DFT results

Formula & Space group & Functional & Calculated VBM–CBM gap [eV] \\
\hline
rhombohedral SrMg$_2$TeO$_6$ & R$\bar{3}$ & HSE06 & 4.9 \\